Simulation summary

Crystal; Symmetry; Case; Functional; Remark; Equilibrium activation energy Q for diffusion via Sc vacancies in the Sc-rich limit, measured from its lowest-energy site [eV]; Activation energy for Sc-vacancy-mediated diffusion at equilibrium under Al-rich conditions, referenced to the most stable site [eV]
ScAl; Pm-3m; Cu impurity, chemical potentials bounded by the elemental phases or spontaneous vacancy formation, competing compounds not considered; optB86b-vdW on r2SCAN geometries; "the same calculation in r2SCAN missed its lab check; may not be converged with the cell's size; this route is in doubt"; 4.05; 1.70